Computed values

harmonic transition-state theory on r²SCAN+rVV10//rev-vdW-DF2 gives the decomposition of adsorbed SiF₂I to adsorbed SiF₂ and adsorbed I on silicon-terminated HfSi(210) (indexed with b < c < a) (remark: the same calculation in rev-vdW-DF2 missed its lab check on barriers) a log10 of the forward rate constant in s⁻¹ (200 °C) of 11.5, a log10 of the forward rate constant in s⁻¹ (300 °C) of 11.7, a log10 of the forward rate constant in s⁻¹ (400 °C) of 11.8 and a log10 of the backward rate constant in s⁻¹ (300 °C, per site at unit coverages) of 11.9.